| compound | case | theory | mean Si-H bond length between added atoms and the substrate [Å] |
|---|---|---|---|
| H adatom on Si-terminated NiSi2(111) (fluorite structure), one per surface cell | cleaved so that the top layer lies 0.78 Å above the next layer, (Ni), surface cell of 151 Å² | r2SCAN | 1.49 |